Computed values

Formula  Space group  Functional  Remark  Magnetic moment [μB per atom]
BaN₅Pa₂Ti  No. 71  r²SCAN  -  0.00
F₇HfLa  No. 11  r²SCAN  -  0.00
LiO₆TaW  No. 12  r²SCAN  -  0.00
BeFeIrV  No. 216  r²SCAN  -  0.00
F₃LiV  No. 148  r²SCAN+rVV10  -  0.00
MnNS₂Zr₂  No. 164  r²SCAN+rVV10  -  0.79
Ni8O9  I4/mmm  r²SCAN+U  the magnetic order is undecided  0.14
Ga₉Ir₂Np₃  No. 12  r²SCAN  -  0.00
Pd₄SbTe₇  No. 156  vdW-DF-cx  -  0.00
BaMg(CO3)2  R-3m  GGA-PBE  -  0.00
IrScSi  No. 198  GGA-PBE  -  0.00
BaTi2As2O  P4/mmm  r²SCAN  -  0.00